Computed values

| formula | space group | case | theory | remark | result |
|---|---|---|---|---|---|
| W7MoN8 | P2 | neutral tungsten monovacancy (VW) (site 3 of 4), pure-element reservoirs, 32-atom supercell | PET-MAD-S 1.6 (machine-learned potential) | - | energy of formation -2.61 eV |
| InGaP2 | R3m | neutral phosphorus monovacancy (VP) (site 7 of 8), pure-element reservoirs, 48-atom supercell | r2SCAN+rVV10 | doubtful: it includes the strain energy of another functional's geometry | energy of formation 3.53 eV |
| HgZn5S6 | P3m1 | phosphorus dopant on a sulfur site (PS) (site 5 of 6), 1-in-24 replacement | r2SCAN+D3(BJ)-ATM | - | substitutional energy 2.54 eV |
| alpha-HfSb2 | - | (010) facet, 11.2 Å thick layer | r2SCAN+SOC | - | work function Φ 4.92 eV |
| TaNb6 | I4/mmm | (100) surface, 4.9 Å film | SevenNet-0 (machine-learned potential) | - | E_surf 2.61 J/m2 |
| Ta2TiSi2C5 | P3m1 | nitrogen dopant on a carbon site (NC) (next to 4 Si), 1-in-15 replacement | hybrid DFT (HSE06) | - | substitutional energy -0.86 eV |
| Ru3P2 | P-3m1 | neutral Ru-on-P antisite, 30-atom cell, P-rich | DFT (r2SCAN) | - | energy of formation 4.85 eV |
| CeCoGeH | - | thin film exposing the (100) face, thickness: approx. 10 Å | DFT (PBEsol) | - | density of states within about 0.2 eV of the Fermi energy 2.011 states/eV per atom |